Within DFT (r2SCAN), the (1$\bar{2}$0) triclinic GaCo$_4$Fe$_7$ surface (space group P$\bar{1}$) is found to have an E$_{vac}$ − E$_F$ of 4.8 eV.
the (011) orthorhombic PtTm$_2$ surface (space group Pnma) was studied in DFT (r2SCAN), where its E$_{vac}$ − E$_F$ equals 3.0 eV.
Within DFT (r2SCAN), the (111) surface of NiCuSb2 (space group Pnnm) (no spin) is found to have an E$_{vac}$ − E$_F$ of 4.5 eV.
Within r²SCAN+rVV10, the (001) tetragonal RhMg$_2$ surface (space group I4/mmm) is found to have an E$_{vac}$ − E$_F$ of 3.2 eV.
the (010) orthorhombic Pt$_2$NiSi$_6$ surface (space group Immm) (nonmagnetic calculation) was studied in DFT (r2SCAN), where its E$_{vac}$ − E$_F$ equals 4.7 eV.
the (118) tetragonal RuLa$_2$ surface (space group I4/mmm) was studied in r²SCAN+rVV10, where its E$_{vac}$ − E$_F$ equals 2.6 eV.
Within DFT (r2SCAN), the (112) surface of D022 VPt3 (space group I4/mmm) is found to have an E$_{vac}$ − E$_F$ of 5.2 eV.
Within DFT-LDA, the (112) orthorhombic Be$_2$Ta$_3$Si surface (space group Cmcm) is found to have an E$_{vac}$ − E$_F$ of 4.4 eV.
Within DFT (r2SCAN), the (0001) rhombohedral Pt$_6$Ni$_5$ surface (space group R$\bar{3}$m) is found to have an E$_{vac}$ − E$_F$ of 5.2 eV.
The (10-1) surface of Pt3Si (space group C2/m) was studied in DFT (r2SCAN), where its E$_{vac}$ − E$_F$ equals 5.2 eV.
Within DFT (r2SCAN), the (01$\bar{1}$1) trigonal CoFe$_2$ surface (space group P$\bar{3}$m1) is found to have an E$_{vac}$ − E$_F$ of 4.1 eV.
Within DFT (r2SCAN), the (02$\bar{2}$1) rhombohedral Pd$_5$Ba$_6$ surface (space group R$\bar{3}$) is found to have an E$_{vac}$ − E$_F$ of 2.0 eV.